Simulation summary

PBEsol run on monoclinic Cd3SSeTe (Cm, #8) finished: lowest zone-center optical phonon frequency (negative if imaginary) = 37.48 1/cm
PBEsol run on omega-phase Nb, +3% uniaxial deformation along [1-100] finished: lowest zone-center optical phonon frequency (negative if imaginary) = -169.4 1/cm
MACE-MPA-0 (machine-learned potential) run on rhombohedral Zn2AlBiO6 (R3, #146) finished: lowest zone-center optical phonon frequency (negative if imaginary) = 110.6 1/cm
r²SCAN run on La4Se3SCl4 (Pm), +2.4% biaxial strain in the (001) plane, other dimensions held finished: lowest zone-center optical phonon frequency (negative if imaginary) = 42.83 1/cm, average electronic part of the relative permittivity = 5.982, zero-frequency electronic refractive index (directional average) = 2.446
r²SCAN run on rhombohedral In3Al2NSb4 (R3m, #160) finished: lowest zone-center optical phonon frequency (negative if imaginary) = 25.04 1/cm
PBEsol run on tetragonal CaZnSi2N4 (I-4, #82) finished: lowest zone-center optical phonon frequency (negative if imaginary) = 171.9 1/cm, average electronic part of the relative permittivity = 5.404, zero-frequency electronic refractive index (directional average) = 2.325, extraordinary minus ordinary refractive index = -0.051
PET-OMAD-S (machine-learned potential) run on ZnAlBiS (R3m) finished: lowest zone-center optical phonon frequency (negative if imaginary) = 47.10 1/cm
PBEsol run on NaC (P-62m) finished: lowest zone-center optical phonon frequency (negative if imaginary) = 110.4 1/cm, average electronic part of the relative permittivity = 2.878, zero-frequency electronic refractive index (directional average) = 1.696, extraordinary minus ordinary refractive index = 0.140
LDA run on tetragonal ScAgS2 (P-42_1m, #113) finished: lowest zone-center optical phonon frequency (negative if imaginary) = 57.71 1/cm
PBEsol run on cubic VIr3 (Pm-3m, #221), under 6 GPa finished: lowest zone-center optical phonon frequency (negative if imaginary) = 129.4 1/cm
PBEsol run on tetragonal SrCaSb (I4/mmm, #139), under 6 GPa finished: lowest zone-center optical phonon frequency (negative if imaginary) = 67.09 1/cm
r²SCAN run on Mn2SnO4 (Cmmm) finished: lowest zone-center optical phonon frequency (negative if imaginary) = 23.27 1/cm
PBEsol run on cubic HgTe (F-43m, #216), -1% uniaxial deformation along [110] finished: lowest zone-center optical phonon frequency (negative if imaginary) = 109.7 1/cm
PBEsol run on Nb4N5 (I4/m), +1.6% biaxial strain in the (001) plane, other dimensions held finished: lowest zone-center optical phonon frequency (negative if imaginary) = 112.5 1/cm
GFN1-xTB (tight binding) run on rhombohedral Ga2Al2P3Sb (R3m, #160), under +4.5% shear between [0001] and [1-100] finished: lowest zone-center optical phonon frequency (negative if imaginary) = 26.41 1/cm
PET-OMat-S (machine-learned potential) run on trigonal ZrHfNbN3 (P3m1, #156) finished: lowest zone-center optical phonon frequency (negative if imaginary) = 113.9 1/cm